BaSeF in C2/m was studied in r²SCAN+rVV10, where its largest phonon frequency in the Brillouin zone equals 327 cm-1, its highest Γ-point LO phonon wavenumber equals 326 cm-1, its average phonon frequency ⟨ω⟩ equals 148 cm-1, its θD (from mean phonon frequency) equals 283 K, its maximum phonon gap width Δω_max equals 38 cm-1 and its zero-point vibrational energy equals 27.5 meV/atom.
D03 Fe3Si was studied in r²SCAN, where its largest phonon frequency in the Brillouin zone equals 358 cm-1, its average phonon frequency ⟨ω⟩ equals 235 cm-1, its θD (from mean phonon frequency) equals 451 K, its maximum phonon gap width Δω_max equals 0 cm-1, its zero-point vibrational energy equals 43.7 meV/atom and its cV(298 K) equals 0.454 J/g·K. When Fe3Si (Fm-3m) is measured, the Debye temperature is 437 K (calorimetric).
Within r²SCAN, Ruddlesden–Popper NaPrTiO4 is found to have a largest phonon frequency in the Brillouin zone of 916 cm-1, a highest Γ-point LO phonon wavenumber of 916 cm-1, an average phonon frequency ⟨ω⟩ of 319 cm-1, a θD (from mean phonon frequency) of 612 K, a maximum phonon gap width Δω_max of 32 cm-1 and a zero-point vibrational energy of 59.3 meV/atom.
Within r²SCAN+rVV10, ZrOSCl6 in P21/c (remark: has imaginary modes) is found to have a largest phonon frequency in the Brillouin zone of 1157 cm-1 and a highest Γ-point LO phonon wavenumber of 1157 cm-1.
In3PS3 in Pmn21 was studied in r²SCAN+rVV10, where its largest phonon frequency in the Brillouin zone equals 381 cm-1, its highest Γ-point LO phonon wavenumber equals 381 cm-1, its average phonon frequency ⟨ω⟩ equals 196 cm-1, its θD (from mean phonon frequency) equals 377 K, its maximum phonon gap width Δω_max equals 30 cm-1 and its zero-point vibrational energy equals 36.5 meV/atom.
Within r²SCAN, Gd2MoO3(SeO3)3 in P-1 is found to have a largest phonon frequency in the Brillouin zone of 957 cm-1, a highest Γ-point LO phonon wavenumber of 957 cm-1, an average phonon frequency ⟨ω⟩ of 365 cm-1, a θD (from mean phonon frequency) of 699 K, a maximum phonon gap width Δω_max of 34 cm-1 and a zero-point vibrational energy of 67.8 meV/atom.
Within r²SCAN, hexagonal elpasolite Cs2NaAlF6 in R-3m is found to have a largest phonon frequency in the Brillouin zone of 636 cm-1, a highest Γ-point LO phonon wavenumber of 636 cm-1, an average phonon frequency ⟨ω⟩ of 250 cm-1, a θD (from mean phonon frequency) of 480 K, a maximum phonon gap width Δω_max of 105 cm-1 and a zero-point vibrational energy of 46.5 meV/atom.
Within r²SCAN+U+rVV10, (VO)2F4·3H2O in C2/c is found to have a largest phonon frequency in the Brillouin zone of 3552 cm-1, a highest Γ-point LO phonon wavenumber of 3552 cm-1, an average phonon frequency ⟨ω⟩ of 831 cm-1, a θD (from mean phonon frequency) of 1594 K, a maximum phonon gap width Δω_max of 1347 cm-1 and a zero-point vibrational energy of 154.5 meV/atom.
Ca3Sc2Ge3O12 in Ia-3d was studied in r²SCAN, where its largest phonon frequency in the Brillouin zone equals 826 cm-1, its average phonon frequency ⟨ω⟩ equals 380 cm-1, its θD (from mean phonon frequency) equals 728 K, its maximum phonon gap width Δω_max equals 113 cm-1, its zero-point vibrational energy equals 70.6 meV/atom and its cV(298 K) equals 0.601 J/g·K.
Within r²SCAN, Mg3BN3 in P63/m is found to have a largest phonon frequency in the Brillouin zone of 1115 cm-1, a highest Γ-point LO phonon wavenumber of 1115 cm-1, an average phonon frequency ⟨ω⟩ of 489 cm-1, a θD (from mean phonon frequency) of 938 K, a maximum phonon gap width Δω_max of 115 cm-1 and a zero-point vibrational energy of 90.9 meV/atom.
AgInTeSe in R3m was studied in r²SCAN+rVV10 (remark: may be too low, without LO-TO splitting), where its largest phonon frequency in the Brillouin zone equals 186 cm-1.
Within r²SCAN, GdBiO4 in C2/c is found to have a largest phonon frequency in the Brillouin zone of 654 cm-1, an average phonon frequency ⟨ω⟩ of 313 cm-1, a θD (from mean phonon frequency) of 601 K, a maximum phonon gap width Δω_max of 0 cm-1, a zero-point vibrational energy of 58.2 meV/atom and a cV(298 K) of 0.280 J/g·K.
Ag2SnTe2Se in Cmc21 was studied in r²SCAN+rVV10 (remark: may be too low, without LO-TO splitting), where its largest phonon frequency in the Brillouin zone equals 208 cm-1.
KBiP2S6 in P21 was studied in r²SCAN, where its largest phonon frequency in the Brillouin zone equals 678 cm-1, its highest Γ-point LO phonon wavenumber equals 678 cm-1, its average phonon frequency ⟨ω⟩ equals 236 cm-1, its θD (from mean phonon frequency) equals 453 K, its maximum phonon gap width Δω_max equals 76 cm-1 and its zero-point vibrational energy equals 43.9 meV/atom.
Within r²SCAN, 8H-ZnS is found to have a largest phonon frequency in the Brillouin zone of 343 cm-1, an average phonon frequency ⟨ω⟩ of 214 cm-1, a θD (from mean phonon frequency) of 411 K, a maximum phonon gap width Δω_max of 64 cm-1, a zero-point vibrational energy of 39.8 meV/atom and a cV(298 K) of 0.461 J/g·K. In experiments on ZnS (zincblende, F-43m), the Debye temperature is 300 K (300 K).
Within r²SCAN+rVV10, KNH2 in P21/m is found to have a largest phonon frequency in the Brillouin zone of 3440 cm-1, an average phonon frequency ⟨ω⟩ of 885 cm-1, a θD (from mean phonon frequency) of 1697 K, a maximum phonon gap width Δω_max of 1745 cm-1, a zero-point vibrational energy of 164.6 meV/atom and a cV(298 K) of 1.17 J/g·K.